Simulation summary

Mo(110) with 3.6 F per nm² on its terrace, etch step *MoF + *F → MoF2(g) (the Mo is an adatom, and takes F from the terrace), 1.12 nm² cell by r2SCAN+rVV10 -> Mo-F separation at the saddle point (bond formed in the reaction) 2.97 Å, Mo–F separation at the saddle point (shortest of 3 bonds broken in the reaction) 2.15 Å, length of the longest of 3 scissile Mo-F bonds in the transition-state geometry 3.19 Å, lower bound on the imaginary frequency of the transition state 121 cm^-1